Simulation summary

* P21/c HfO$_2$ with 6.25% of the cations replaced by Si, Hf$_{30}$Si$_2$O$_{64}$ SQS supercell, one configuration, matched to the polar phase's (111) plane at +1% biaxial strain, own lowest-energy orientation: r2SCAN+rVV10 (remark: the monoclinic phase is strongly distorted) effective coordination number of Si 4.0, mean bond length of Si 1.666 Å, effective coordination number of Hf 6.1, mean bond length of Hf 2.109 Å, effective coordination number of O 2.8, mean bond length of O 2.055 Å
* Pca2₁ Hf$_{0.5}$Zr$_{0.5}$O$_2$ with 6.25% Si on the cation sites, (001) epitaxial film, -3% biaxial strain, alloy modeled by one Hf$_{15}$Zr$_{15}$Si$_2$O$_{64}$ SQS: r2SCAN+rVV10 effective coordination number of Si 4.6, mean bond length of Si 1.740 Å, effective coordination number of Hf 6.7, mean bond length of Hf 2.109 Å, effective coordination number of Zr 6.6, mean bond length of Zr 2.122 Å